First-principles data

[SCAN+rVV10] trigonal YSc2O3 (P-3m1, trigonal): density of states within about 0.2 eV of the Fermi level = 0.388 states/eV per atom
[DFT-LDA] tetragonal BaRhRuSn2 (P4/nmm, tetragonal) (remark: doubtful: the k-mesh, or the interpolation on it, may be too coarse): density of states within about 0.2 eV of the Fermi level = 0.745 states/eV per atom
[r2SCAN meta-GGA] hexagonal Ag3C (P6322, hexagonal), using the Pd3C cell parameters: density of states within about 0.2 eV of the Fermi level = 0.601 states/eV per atom
[r2SCAN meta-GGA] orthorhombic RuCo4Ni3 (Pmm2, orthorhombic): density of states within about 0.2 eV of the Fermi level = 0.950 states/eV per atom, spin polarisation near the Fermi level = -52.52 %, largest spin moment on one atom = 2.033 μB
[HISS] β-ZrSi (Cmcm): density of states within about 0.2 eV of the Fermi level = 0.212 states/eV per atom, mean Fermi velocity = 5.787 10⁵ m/s
[DFT (PBEsol)] orthorhombic Ti2NbSb (Ama2, orthorhombic): density of states within about 0.2 eV of the Fermi level = 1.411 states/eV per atom
[DFT (PBEsol)] hexagonal LuNi3Si2 (P6/mmm, hexagonal), biaxial ε∥ = +0.5%, (0001) plane: density of states within about 0.2 eV of the Fermi level = 0.665 states/eV per atom, energy relative to the unstrained cell = 0.425 meV/atom, mean in-plane stress, positive in tension = 1.518 GPa
[LDA (VWN)] tetragonal NbPdNO (P4/nmm, tetragonal): density of states within about 0.2 eV of the Fermi level = 0.556 states/eV per atom
[DFT-LDA] orthorhombic HfWZr2Si4 (Pmm2, orthorhombic): density of states within about 0.2 eV of the Fermi level = 0.518 states/eV per atom
[HSE06 hybrid DFT] WRu4NiAl2 (R-3m), +1.2% biaxial strain in the (10-10) plane: density of states within about 0.2 eV of the Fermi level = 0.455 states/eV per atom, energy relative to the unstrained cell = 5.880 meV/atom, mean in-plane stress, positive in tension = 5.760 GPa
[DFT (PBEsol)] tetragonal Pd3Al (I4/mmm, tetragonal): density of states within about 0.2 eV of the Fermi level = 0.493 states/eV per atom, mean Fermi velocity = 5.014 10⁵ m/s, shear modulus (Hill average) = 47.31 GPa, Young's modulus (Hill average) = 131.1 GPa, elastic constant C11 = 213.6 GPa, elastic constant C12 = 176.5 GPa
[BLYP] rhombohedral CoPd5 (R32, rhombohedral): density of states within about 0.2 eV of the Fermi level = 1.321 states/eV per atom, spin polarisation near the Fermi level = -68.26 %, largest spin moment on one atom = 2.154 μB
[DFT (PBEsol)] tetragonal Ce2CoRuSi2 (P-4m2, tetragonal) (remark: doubtful): density of states within about 0.2 eV of the Fermi level = 1.968 states/eV per atom
[HISS] orthorhombic CoRu3Ni3 (Imm2, orthorhombic): density of states within about 0.2 eV of the Fermi level = 0.373 states/eV per atom, spin polarisation near the Fermi level = -20.16 %, largest spin moment on one atom = 2.033 μB
[DFT (PBEsol)] cubic K2TaBr6 (Fm-3m, cubic): density of states within about 0.2 eV of the Fermi level = 0.872 states/eV per atom
[DFT-LDA] Zr4FeNiBi2 (Pm): density of states within about 0.2 eV of the Fermi level = 0.821 states/eV per atom
[WC] tetragonal WRu4Al3 (I4/mmm, tetragonal): density of states within about 0.2 eV of the Fermi level = 0.342 states/eV per atom
[DFT-LDA] Li2MgCuF6 (P4/mmm): density of states within about 0.2 eV of the Fermi level = 0.175 states/eV per atom, spin polarisation near the Fermi level = -36.35 %, largest spin moment on one atom = 0.502 μB
[optB88-vdW] inverse Heusler Mn2CoSi: density of states within about 0.2 eV of the Fermi level = 0.774 states/eV per atom, mean Fermi velocity = 1.350 10⁵ m/s, spin polarisation near the Fermi level = 98.84 %, largest spin moment on one atom = 2.653 μB
[r2SCAN meta-GGA] trigonal TaTi2SiC4 (P3m1, trigonal), -4.5% biaxial (10-10) strain at constant perpendicular cell length: density of states within about 0.2 eV of the Fermi level = 0.245 states/eV per atom, energy relative to the unstrained cell = 76.70 meV/atom, mean in-plane stress, positive in tension = -23.45 GPa
[DFT (PBEsol)] monoclinic Ru2Nb2C3 (C2/m, monoclinic), biaxial ε∥ = +2%, (010) plane: density of states within about 0.2 eV of the Fermi level = 0.400 states/eV per atom, energy relative to the unstrained cell = 10.29 meV/atom, mean in-plane stress, positive in tension = 7.156 GPa
[DFT (PBEsol)] hexagonal YPtPdIn (P63mc, hexagonal): density of states within about 0.2 eV of the Fermi level = 0.564 states/eV per atom
[optB88-vdW] SrRu2Se6 (P-31m): density of states within about 0.2 eV of the Fermi level = 0.428 states/eV per atom
[HSE06 hybrid DFT] cubic Hf4BP3 (Pm-3m, cubic), external pressure of 1.5 GPa: density of states within about 0.2 eV of the Fermi level = 0.223 states/eV per atom